[rev-vdW-DF2] EtOH adsorbed on bare WC(0001), ending in W, molecular adsorption, coverage 1.14 nm⁻²: closest bonding distance of adsorbate O to surface W = 2.27 Å